Calculations on O vacancy in a-InGaZnO4 (independent structural model 8 with 168 atoms) with r2SCAN + transition-state theory (remark: a learned potential made the glass; not checked against measurements; corrected for the glass's own relaxation; a lower path may be missing) yield a log₁₀(D / cm² s⁻¹) at 100 °C for EF = E_CBM, including trapping at q = 0 of -18.8, a log₁₀(D / cm² s⁻¹) at 200 °C for EF = E_CBM, including trapping at q = 0 of -15.1, a log₁₀(D / cm² s⁻¹) at 300 °C for EF = E_CBM, including trapping at q = 0 of -12.8 and a log₁₀(D / cm² s⁻¹) at 400 °C for EF = E_CBM, including trapping at q = 0 of -11.2. Calculations on gaseous CoBr(CO) (name: bromo(carbonyl)cobalt) with ωB97M-V without VV10//ωB97X-D3(BJ) (remark: not checked against measurements) yield an isotropic static electronic polarizability of 10.1 Å3. With r²SCAN, we obtain for an O atom (bonded to 2 In, 1 Ga and 1 Zn at 1.88 to 2.33 Å) in amorphous In-Ga-Zn oxide (In:Ga:Zn = 5:1:6) (defect-free, quenched sample 3) (remark: such values missed their lab check; a learned potential made the glass) a ¹⁷O quadrupole coupling constant (C_Q) of -3.10 MHz and a η (EFG) of 0.56. Calculations on Sb in place of one Ir atom 0.3 Å below the Al/Ir-terminated IrAl(110) surface (Sb relaxes off the site) with r2SCAN+rVV10 on rescaled rev-vdW-DF2 geometries (remark: the same calculation in rev-vdW-DF2 missed its lab check on pure metals) yield a substitutional incorporation energy (Sb source: gaseous SbH3 minus 3/2 H2, Ir sink: crystalline Ir) of -0.53 eV and a segregation energy E_seg with respect to the same type of site at a depth of 4.4 Å (negative if this site is favoured) of -4.34 eV.